{"compound": "ordered FeSe₀.₅S₀.₅", "system": "2D form", "method": "SevenNet-0 (machine-learned potential)", "remark": "doubtful: the cell and its end members may not have kept one structure", "mixing energy relative to isostructural FeS and FeSe sheets [meV atom⁻¹]": -26.60}